First-principles data

Compound; Space group; Case; Theory; Calculated energy band gap [eV]
AgAs2 (001); Pnnm; slab thickness = 11.3 Å; GGA-PBE; 0.00
Al2Ga2P3Cl3; -; (100) film, thickness ≈ 10 Å, indices referred to the ordered cell; GGA-PBE; 1.34